Simulation summary

CrFeIr₂ (Pmmm); SevenNet-0 (machine-learned potential) (remark: doubtful: it relaxed to a cell whose proportions differ from the given one's by over 8%); E_form -0.20 eV atom⁻¹
GeSb2Te4 (I-4m2); GGA-PBEsol; E_form -0.01 eV atom⁻¹ [observed: GeSb2Te4 (phase not stated): formation enthalpy -92 kJ/mol, or -0.136 eV/atom]